Simulation summary

crystal & space group & functional & theoretical E$_{g}$ [eV] \\
\hline
BiHf7O16 & P1 & HSE & 1.38 \\
AlGeTe & R$\bar{3}$m, #166 & HSE & 1.14 \\